## orthorhombic Ag₄Ba₄Li₂K₂Po₃Te₉ (space group Pmm2), wavelength: 633, thickness: 10
r2SCAN, from the optical spectrum results
intraband plasma energy ħω_p: 3.68 eV

## cubic Pb₂Cs₂O₃ (space group I2₁3), temperature: 300
DFT (r2SCAN) results
r2SCAN-BTE phonon thermal conductivity at 300 K, maximised over all directions: 0.83 W m-1 K-1
directionally averaged lattice thermal conductivity κ_l at 300 K for a monoisotopic composition (Peierls–Boltzmann equation, r2SCAN): 0.83 W m-1 K-1
r2SCAN BTE 4ph share of heat-carrying phonon scattering at T = 300 K: 15.2 %
Λ at κ_cum/κ_L = 0.5 (r2SCAN phonon BTE, 300 K): 23.1 nm
κ_lat along the a axis at 300 K from the phonon Boltzmann equation in r2SCAN: 0.83 W m-1 K-1
lattice thermal conductivity along the b axis at 300 K (BTE, r2SCAN): 0.83 W m-1 K-1

## orthorhombic CuLaPbSe₃ (space group Pnma), temperature: 300
Boltzmann equation in PET-MAD, on a structure that the potential relaxed and DFT didn't results
average fractional linewidth Γ/ω at T = 300 K from the phonon BTE with an ML potential: 9.09 %

## orthorhombic Li₂GeS₃ (lithium metathiogermanate) (space group Cmc2₁)
evGW0 results
calculated E_g: 4.55 eV

## GaCl2F (space group Immm)
r2SCAN+rVV10 results
rigidity modulus: 25 GPa
E-modulus: 60 GPa

## Be3GePN5 (space group P21)
DFT (r2SCAN) results
V/N: 8.3 Å³ per atom

## ZnN2O2F4 (space group C2/m)
r2SCAN+rVV10 results
rigidity modulus: 22 GPa
E-modulus: 58 GPa

## hexagonal Sn₂Rh₃Ge (space group P-6), (0001)-oriented surface
DFT (r2SCAN) results
E_surf: 1.25 J/m^2

## orthorhombic LaAsS (space group Pnma), temperature: 900, bands: hse06, carriers: electrons, doping: 19
perturbation theory (r2SCAN) results
ε_∞ used in AMSET: 11.3

## PtTe2 (space group P-3m1)
DFT (r2SCAN) results
rms electron velocity at the Fermi level: 6.56 10⁵ m/s

## DyMg2Zn (space group F-43m)
DFT (r2SCAN) results
formation energy per atom: -0.20 eV atom⁻¹

## tetragonal ordered ZnSn₀.₅Si₀.₅P₂ (space group I-4)
HSE06+D3 results
magnetization M: 0.00 μB/atom

## cubic Ti₃ON₃ (space group I-43m)
DFT (r2SCAN) results
V/N: 10.7 Å³ per atom

## cubic Zr₃Mg (space group Pm-3m)
isotropic Eliashberg theory in r2SCAN results
r2SCAN-based critical temperature within the isotropic Migdal–Eliashberg formalism: 1.8 K

## rhombohedral PtPbO₃ (space group R-3)
r2SCAN+rVV10 results
rigidity modulus: 26.8 GPa
E-modulus: 67.6 GPa

## In2Al3Sb5 (space group Cmc21)
DD-r2SCANH with spin-orbit coupling results
minimum direct energy gap less the fundamental gap with the dielectric-dependent hybrid DD-r²SCANH: 0.00 eV

## trigonal Hg₃Mg₂Er (space group P-3m1), (0001)-oriented surface
DFT (LDA) results
WF: 3.86 eV

## hexagonal In₃Li₂Ge₃ (space group P6₃cm)
DFT-PBEsol results
formation energy per atom: -0.12 eV atom⁻¹

## trigonal MgThAsN (space group P3m1)
Boltzmann equation in the hybrid HSE06 results
HSE06 BTE fraction of phonon thermal conductivity arising from intermode tunneling at 300 K: 0.65 %
maximum-to-minimum directional phonon thermal conductivity ratio at 300 K from HSE06: 1.5
κ_L along the lowest-κ_L direction (HSE06, 300 K): 7.89 W m-1 K-1
HSE06 average phonon linewidth-to-frequency ratio at 300 K: 1.1 %
direction-averaged lattice thermal conductivity κ_lat at 300 K from the HSE06 phonon BTE: 10.35 W m-1 K-1

## hexagonal Pt₂MgBaO₆ (space group P6₃/mcm)
DFT (r2SCAN) results
ρ_calc: 7.18 g cm⁻³
signed distance to the hull of all other phases (positive above): 37 meV per atom
energy of cohesion: 4.87 eV atom⁻¹

## AgPa3N4S2 (space group R3m)
hybrid DFT (HSE06) results
remark: without LO-TO splitting
ω_max(Γ): 725 cm⁻¹

## cubic Be₄PtRe (space group F-43m)
DFT (r2SCAN) results
remark: the magnetic order is undecided
largest local moment: 0.22 μB
saturation magnetisation μ_0M_s: 0.07 T
spin polarization ratio at the Fermi energy (absolute value): 11 %
energy by which FM order is favored over the best competing order: 2 meV per magnetic atom

## NiCoO2 (space group R-3m), temperature: 300, grain: 20
r2SCAN+U results
remark: without scattering by spins
largest principal value of the r2SCAN+U BTE lattice thermal conductivity tensor at 300 K: 26.79 W m-1 K-1
average lattice thermal conductivity of the isotopically pure crystal at 300 K (BTE, r2SCAN+U): 24.66 W m-1 K-1
a-axis lattice thermal conductivity κ_lat at 300 K (r2SCAN+U, phonon BTE): 23.00 W m-1 K-1
b-axis lattice thermal conductivity κ_l at T = 300 K from Boltzmann transport theory at the r²SCAN+U level: 23.00 W m-1 K-1
κ_L along c at 300 K (r2SCAN+U, phonon BTE): 26.79 W m-1 K-1

## rhombohedral Po₅Te₄I (space group R-3m)
r2SCAN+rVV10 results
calculated E_g: 0.00 eV

## orthorhombic PtPdAg₂S₄ (space group Pbam)
hybrid DFT (HSE06) results
calculated E_g: 0.91 eV

## orthorhombic NbCuLi₂Se₂S₂ (space group Cmm2)
DFT (r2SCAN) results
ρ_calc: 3.10 g cm⁻³
signed distance to the hull of all other phases (positive above): 37 meV per atom
energy of cohesion: 4.10 eV atom⁻¹

## cubic Co₁₂Fe₁₁B₆ (space group Fm-3m)
DFT (r2SCAN) results
V/N: 10.0 Å³ per atom

## cubic ordered W₀.₅Mo₀.₅Tc (space group Fm-3m)
DFT (r2SCAN) results
formation energy per atom: 0.06 eV atom⁻¹

## wurtzite beryllium telluride
DFT (r2SCAN) results
ρ_calc: 5.01 g cm⁻³
signed distance to the hull of all other phases (positive above): 6 meV per atom
energy of cohesion: 3.49 eV atom⁻¹
measured: BeTe (F-43m): density 5.09 g/cm³, cohesive energy 661 kJ/mol (heats of formation)

## Nd2B5C3 (space group Amm2)
DFT (r2SCAN) results
ρ(300 K): 18.6 μΩ·cm

## tetragonal B₂CS (space group I-42d)
DFT (r2SCAN) results
c-axis lattice thermal conductivity at 300 K from the Boltzmann transport equation with r2SCAN: 146.69 W m-1 K-1

## monoclinic Ni₂Ba (space group P2₁/m)
r2SCAN+rVV10 results
calculated E_g: 0.00 eV